interstitial H in amorphous In-Ga-Mg oxide (In:Ga:Mg = 1:1:1) (charge +1, as a hydroxyl whose O is bonded to Ga at 1.96 Å, In at 2.14 Å, In at 2.28 Å, with the next O 1.57 Å from H) was studied in DFT-r2SCAN (remark: a learned potential made the glass; this method's wavenumbers just missed their lab check), where its O-H stretching vibration wavenumber without anharmonic correction equals 2892 cm-1, its length of the O–H bond equals 1.005 Å and its Bader charge on H equals 0.62 e.